TiSi2C3 (space group Pmm2), on the lattice of ZrSi2C3 | HSE06 | calculated Eg (direct) 2.300 eV
Cd4S2SeTe (space group P-4m2, tetragonal) | r2SCAN | formation energy -0.72 eV per atom
NiRhAl2 (space group R3m, rhombohedral) | PBEsol | θD from the mean sound velocity 461.9 K
Ti2Ni3 (space group C2/m, monoclinic), lattice fixed to that of Ti2Pt3 | AM05 | electronic density of states near the Fermi level (within about 0.2 eV) 1.171 states/eV per atom
Sr2RuAuSi2 (space group P-4m2, tetragonal) | HSE06 (remark: doubtful: it includes the strain energy of another functional's geometry) | formation energy -0.46 eV per atom
Cs4Br3I (space group Cmmm, orthorhombic), lattice fixed to that of Fr4Br3I | PBEsol | calculated energy band gap 3.90 eV
BaZn2O3 (space group Immm, orthorhombic) | WC | calculated Eg (direct) 2.082 eV
Mg6CdZnO8 (space group P4/mmm, tetragonal) | DD-r²SCANH | calculated energy band gap 4.48 eV
Zr3SiC (space group Pm-3m, cubic) | MACE-MPA-0 (machine-learned potential) | Voigt–Reuss–Hill shear modulus 51.90 GPa | modulus of elasticity (Hill average) 138.0 GPa | elastic constant C11 221.3 GPa | elastic constant C12 91.72 GPa | elastic constant C44 44.73 GPa | Poisson's ratio from the Hill-averaged bulk and shear moduli 0.330
KHS (space group P2_1/m, monoclinic), (001) plane strained biaxially by +2.4%, remaining dimensions unchanged | r2SCAN | ⟨dNN⟩ 1.885 Å | shortest bond length from H to its first coordination sphere 1.345 Å | maximum first-shell bond length around hydrogen 1.345 Å
Pb3CdS4 (space group R-3m, rhombohedral) | LDA | formation energy -0.69 eV per atom
BaGe2 (space group I4_1/amd, tetragonal), lattice fixed to that of BaSi2 | r2SCAN | electrical resistivity at 300 K 81.3 μΩ·cm
Cs2PbCl2At2 (space group I4/mmm), at 1.5 GPa | LDA (remark: without LO-TO splitting) | ω_max(Γ) 175 cm⁻¹
cubic spinel CdIn2O4, +2.4% biaxial strain parallel to (111) | PBEsol+D3(BJ) | strain energy 11.21 meV atom⁻¹ | ⟨σ∥⟩ (tension positive) 5.186 GPa
Cs2Rb3H5 (space group C2/m, monoclinic) | r²SCAN+D4 | calculated energy band gap 3.09 eV
Al5As2Sb3 (space group I-4m2, tetragonal), +2% biaxial strain parallel to (001) | MS0 | strain energy 6.575 meV atom⁻¹ | ⟨σ∥⟩ (tension positive) 1.924 GPa